Simulation summary

LAK on r²SCAN geometries run on InGaZnO₄ (amorphous), O atom (bonded to 2 Ga and 1 Zn; 3.03 Å from the defect) at an O vacancy holding one H (charge +1; as H on metal; the missing O was bonded to 1 Ga and 3 Zn; nearest metals Zn at 1.8 Å, Zn at 1.9 Å, Zn at 2.6 Å, Ga at 3.0 Å and In at 3.4 Å) (remark: such values missed their lab check; a learned potential made the glass; the sign means little, as η is near 1) finished: NQCC C_Q for ¹⁷O = 4.18 MHz